compound & symmetry & system & experiment & theory & result \\
\hline
Sr$_{2}$PdAl (0001) surface & R3m, #160 & - & - & r2SCAN+rVV10 & surface energy per unit area 0.36 J/m² \\
Li17IrTa18O36 & P-3m1 & - & - & r2SCAN & bulk modulus B 171 GPa \\
MgGa$_{2}$SiN$_{4}$ & I-42m, #121 & - & - & r2SCAN & electron effective mass m* 0.27 m0 \\
LaCoN$_{3}$ & C2/m, #12 & - & - & r2SCANh & E$_{f}$ -0.54 eV atom⁻¹ \\
kesterite Cu$_{2}$ZnSiTe$_{4}$ & - & - & Cu2ZnSiTe4 (stannite, I-42m): band gap = 1.47 eV (300 K, direct) & DD-r2SCANH with spin-orbit coupling & calculated VBM–CBM gap 1.01 eV \\
TbPd5In2 & I4/mmm & - & - & r2SCAN & ρ 11.01 g/cm^3; energy above the lowest-energy combination of other phases 22 meV atom⁻¹; N(E$_{F}$) 0.27 per eV per atom \\
Nb$_{4}$WSi$_{3}$ (211) surface & I4/mcm, #140 & - & - & r2SCAN & E$_{vac}$ − E$_{F}$ 4.33 eV \\
NdNiGe$_{3}$ & Cmmm, #65 & neutral Ni vacancy defect (VNi), Ni-rich conditions & - & r2SCAN & formation energy E$_{f}$ 1.21 eV \\
Ir$_{3}$Si$_{5}$ & P2$_{1}$/c, #14 & - & - & r2SCAN & bulk modulus B 203 GPa \\
Ga$_{32}$Al$_{15}$AsO$_{72}$ & P3, #143 & - & - & r2SCAN & E$_{f}$ -2.41 eV atom⁻¹ \\
Y$_{6}$FeSb$_{2}$ & P-62m, #189 & - & - & r2SCAN & ρ 5.58 g/cm^3; energy above the lowest-energy combination of other phases 20 meV atom⁻¹; cohesive energy 4.47 eV atom⁻¹; N(E$_{F}$) 0.63 per eV per atom \\
SrLaGa$_{4}$ & P6/mmm, #191 & species: N2 & - & r2SCAN & energy released on N$_{2}$ uptake 2.67 eV per molecule; first-step gravimetric N$_{2}$ capacity 2.8 % \\